First-principles data

PBEsol predicts that the (11-20) surface of InCdTiCl6 [P312, trigonal] (13.2-Å-thick slab) (remark: doubtful: the gap is so narrow that the bands may be crossed or inverted) has a calculated energy band gap of 0.08 eV.
LDA gives alpha-ZrI2 a calculated energy band gap of 0.19 eV. In the lab, ZrI2 (P21/m) shows a band gap of 0.1 eV (α (β-MoTe2 type), approximate, electrical).
HISS+SOC predicts that the (001) surface of WCr [Imma] (12.8 Å film) has a calculated energy band gap of 0.00 eV.
HSE06 predicts that the (1 0 0) surface of Cd4SnSe5 [I4/mmm, tetragonal] (8.1-Å-thick slab) has a calculated energy band gap of 1.67 eV.
HSE12+SOC gives the (11-20) surface of LaAg2Zn [R-3m, rhombohedral] (9.1-Å-thick slab) a calculated energy band gap of 0.00 eV.
HSEsol predicts that the (100) surface of Cs4TeHI [I4mm] (14.1 Å film) has a calculated energy band gap of 1.77 eV.
HSE06 predicts that the (100) surface of YCu2Zn [Pnma] (6.8 Å film) has a calculated energy band gap of 0.00 eV.
HSEsol predicts that BeZn3HgTe5 [P1, triclinic] has a calculated energy band gap of 1.92 eV.
HSE06 gives the (1 1 0) surface of CuInSn2 [P4/mmm, tetragonal] (6.8-Å-thick slab) a calculated energy band gap of 0.00 eV.
HSE06 gives the (1 0 0) surface of YMnPdSi2 [I-4m2, tetragonal] (4.0-Å-thick slab) a calculated energy band gap of 0.00 eV.
HSE06 gives V4Cr5 [I4/mmm, tetragonal] a calculated energy band gap of 0.00 eV.
HSE06 predicts that the (1 0 0) surface of Mo3IrPt2 [P2/m, monoclinic] (14.6-Å-thick slab) has a calculated energy band gap of 0.00 eV.
HSE06 predicts that the (11-20) surface of MgYAlGe2 [P3m1, trigonal] (6.4-Å-thick slab) has a calculated energy band gap of 0.19 eV.
HSE06 predicts that NaFeP [P4/nmm, tetragonal] has a calculated energy band gap of 0.00 eV.
r2SCAN+rVV10 predicts that ordered Ba0.5Sr0.5LaCo2O5 [I4/mmm, tetragonal] has a calculated energy band gap of 0.00 eV.
LDA predicts that the (0 1 0) surface of ordered Ga0.75Al0.25N [Cm, monoclinic] (4.7-Å-thick slab) has a calculated energy band gap of 1.42 eV. Experiment gives Ga0.75Al0.25N (alloy) an optical gap of 4.2 eV (film, nanostructure, 10 K, approximate absorption edge, waveguide layer in GaN quantum dot heterostructure, photoluminescence excitation).
HISS gives a (110)-oriented film of RhCo (~9 Å slab cut parallel to {100} of the cubic parent structure, with Al occupying the outermost Co sites) a calculated energy band gap of 0.00 eV.
HSE06 gives CdZn2S3 [Cc, monoclinic] a calculated energy band gap of 2.84 eV.
LDA predicts that an atomically thin sheet of InAlS3 [C2/m, monoclinic] (2 monolayers) has a calculated energy band gap of 1.42 eV.
PBEsol gives the (010) surface of SrLaO4 [Cm] (6.1 Å film) a calculated energy band gap of 0.00 eV.
HISS predicts that La2YNi2B2N3 [I4/mmm, tetragonal] has a calculated energy band gap of 0.00 eV.
HSE06 gives the (1 1 0) surface of AgAsO3 [C2/m, monoclinic] (16.3-Å-thick slab) a calculated energy band gap of 2.17 eV.
HSE06 predicts that the (1 0 0) surface of NiAlNO [P4/nmm, tetragonal] (5.3-Å-thick slab) (remark: doubtful) has a calculated energy band gap of 1.51 eV.
r2SCAN predicts that the (1 1 0) surface of Ru4RhPt3 [P4mm, tetragonal] (3.8-Å-thick slab) has a calculated energy band gap of 0.00 eV.
HSEsol predicts that the (11-20) surface of In5NP2Sb2 [R3m, rhombohedral] (8.4-Å-thick slab) has a calculated energy band gap of 0.93 eV.
PBEsol gives a (10-10) film of Mg2Ir3Sb (about 8 Å thick (on the ordered crystal's own axes), with Cd for the outermost Mg) a calculated energy band gap of 0.00 eV.
PBEsol predicts that the (0 1 0) surface of Cs2Tl3Cl5 [C2/m, monoclinic] (6.8-Å-thick slab) has a calculated energy band gap of 2.85 eV.
HISS predicts that the (0 0 1) surface of Zr2ZnN [Cmcm, orthorhombic] (6.6-Å-thick slab) has a calculated energy band gap of 0.00 eV.
PBEsol predicts that the (10-10) surface of Hf2Pd3In [P-3m1] (8.0 Å film) has a calculated energy band gap of 0.00 eV.
HSE06 predicts that a (10-10) film of La3CoAl3Si2 (about 12 Å thick (on the ordered crystal's own axes), with Sc for the outermost La) has a calculated energy band gap of 0.00 eV.
PBEsol gives Co6HfGe4 [P-6m2, hexagonal] a calculated energy band gap of 0.00 eV.
PBEsol gives Rh4Ag5 [I4/mmm] a calculated energy band gap of 0.00 eV.